Simulation summary

When the dissociation of adsorbed SiH$_{4}$ into adsorbed SiH$_{3}$ and H on Cl-precovered Mo(110) (8.9 Cl atoms per nm²) (cell cross-section 1.12 nm^2) is calculated with RPBE//rev-vdW-DF2 (remark: an adsorbed state may be short-lived; it may split as it lands; the layer rearranges into a higher form than its reference, and a lower one may exist; the barrier may be far too high, as the top wasn't joined to the reactant; getting through the layer probably has a higher barrier; no saddle, as the path falls straight to the products; the reactant is unbound in this method, so this means little), the proposed-path barrier height above the adsorbed initial state is 1.29 eV. When the reaction Ru(Me-amd)* → Ru* + Me-amd* on Ru(10-15) (Me-amd: N,N'-dimethylacetamidinate) is calculated with r2SCAN+rVV10//rev-vdW-DF2 (remark: the same calculation in rev-vdW-DF2 missed its lab check; no saddle was found on the path), the proposed-path barrier height above the adsorbed initial state is 0.30 eV. When MoO$_{2}$(ads) → MoO(ads) + O(ads) on tetragonal MoSi$_{2}$(112) (Si termination, Si precoverage 16.9 nm⁻²) (cell cross-section 1.24 nm^2) is calculated with r2SCAN+rVV10//rev-vdW-DF2 (remark: the same calculation in rev-vdW-DF2 missed its lab check on clean surfaces' barriers; the surface itself rearranges; the layer rearranges into a lower form than its reference; the layer has a lower arrangement that the search missed; the barrier may be far too high, as the path may not begin at the reactant's lowest pose; counts from the reactant's rearranged layer; no saddle was found on the path), the proposed-path barrier height above the adsorbed initial state is 1.33 eV and the E$_{max}$(proposed path) − E(separately adsorbed products) is 1.46 eV. We ran r2SCAN+rVV10//rev-vdW-DF2 on the reaction RhO(hfac)* → Rh(hfac)* + O* on Rh(211) (hfac: hexafluoroacetylacetonate) (remark: the same calculation in rev-vdW-DF2 missed its lab check; the barrier may be far too high, as the path may not begin at the reactant's lowest pose; no saddle was found on the path; the slab's lower magnetic state isn't used) and found that its proposed-path barrier height above the adsorbed initial state is 0.73 eV.